DFT results

* pristine Co(0001), ordered monolayer of the thiol C11H24OS (R-SH → RS* + ½ H2, R = 11-hydroxyundecyl), 3.81 molecules per nm², 1 per cell: optB88-vdW on rev-vdW-DF2 geometries (remark: not checked against measurements; uncertain by about 0.2 μB) change in the ferromagnetic slab's spin moment on coating -0.5 μB per molecule